orthorhombic gadolinium hafnium oxide (Gd$_2$HfO$_5$) (space group #63) by DFT-r2SCAN => shear modulus 45 GPa, Young's modulus 122 GPa
monoclinic P$_2$Te$_3$ (space group #14), interstitial hydrogen by r²SCAN+rVV10, against HSE06's band edges => defect's donor level, below the conduction-band bottom 0.70 eV, defect's acceptor level, above the valence-band top 0.81 eV, defect's deepest level, from the nearer band edge 0.70 eV, formation energy of interstitial H⁺ at the valence-band top 0.37 eV
orthorhombic Cu$_2$SiSe$_3$ (space group #44) by r²SCAN+rVV10 => density 5.31 g/cm³, energy above competing phases 25 meV/atom, cohesive energy 3.87 eV/atom [experiment: Cu2SiSe3 (β, monoclinic, Cc): density 5.237 g/cm³ (X-ray density)]
Tm2Pt2O7 (space group Fd-3m) by r²SCAN+rVV10 (remark: 4f moments left out) => magnetic moment 0.00 μB/atom
Ni3Al2Si3 (space group Pmmn), (010) surface, no spin by DFT-r2SCAN => surface energy 1.60 J/m2
monoclinic Zn$_7$GeS$_{16}$H$_{16}$ (31$\bar{1}$) surface (space group #5) by DFT-r2SCAN => surface energy 0.24 J/m2
tetragonal RuInGa$_2$ intermetallic (space group #136), (111) facet by r²SCAN+rVV10 => surface energy 1.37 J/m2
cubic yttrium germanide (Y$_4$Ge$_3$) (space group #220) by r²SCAN+rVV10 => density 5.56 g/cm³, energy above competing phases -31 meV/atom, cohesive energy 5.25 eV/atom, states at Fermi level 0.06 per eV per atom
trigonal beryllium tungsten nitride (Be$_4$WN$_4$) (space group #156) by DFT-HSE06 => calculated band gap 1.24 eV
Rb2NaYH6 (space group Fm-3m) by DFT-r2SCAN => formation energy -0.37 eV/atom
Se8S (space group C2) by HSE06 with spin-orbit coupling => excess of the least direct gap over the band gap by HSE06 with spin-orbit coupling 0.20 eV, narrowing of HSE06's band gap by spin-orbit coupling 0.02 eV
monoclinic Ti$_{12}$GeW$_2$O$_{32}$ (space group #5) by r²SCAN+rVV10 => formation energy -3.07 eV/atom
purple plague (AuAl$_2$) by RPA on RPBE's orbitals, for r²SCAN's lowest face => surface energy by the RPA 1.35 J/m²
tetragonal protactinium cobalt silicide (PaCo$_2$Si$_2$) (space group #139) by DFT-r2SCAN => mean energy of a set of vacancies 2.64 eV
hexagonal vanadium zinc aluminum carbide (V$_2$ZnAl$_2$C) (space group #194) by r²SCAN+rVV10 => volume 13.0 Å³/atom
monoclinic SrCaO$_4$H$_2$ (space group #11) by r²SCAN+rVV10 => depth of the self-trapped hole's level 3.18 eV, hole self-trapping energy 1.47 eV
monoclinic YNa$_3$I$_2$Br$_4$ (space group #14) by DFT-HSE06 => calculated band gap 4.39 eV
trigonal calcium tantalum carbide (Ca$_2$Ta$_4$C$_5$) (space group #164) by DFT-r2SCAN => volume 13.7 Å³/atom
trigonal scandium telluride (ScTe$_2$) (space group #164) by DFT (LDA) => volume 27.3 Å³/atom
AlMoO3 (space group R-3), (10-17) surface by r²SCAN+U => surface energy 2.04 J/m2
monoclinic Rb$_5$AsSe$_4$ (space group #4) by HSE06+D3 => calculated band gap 2.55 eV
rhombohedral ScB$_3$C$_3$ (space group #167) by DFT-r2SCAN => density 2.62 g/cm³, energy above competing phases 89 meV/atom, cohesive energy 6.81 eV/atom, states at Fermi level 0.09 per eV per atom
tetragonal calcium yttrium nickel silicide (Ca$_4$YNi$_8$Si$_2$) (space group #88) by DFT-r2SCAN => density 5.58 g/cm³, energy above competing phases 67 meV/atom, cohesive energy 4.28 eV/atom, states at Fermi level 0.55 per eV per atom
orthorhombic ZrMnAl intermetallic (space group #74), (112) facet by DFT-r2SCAN => surface energy 1.92 J/m2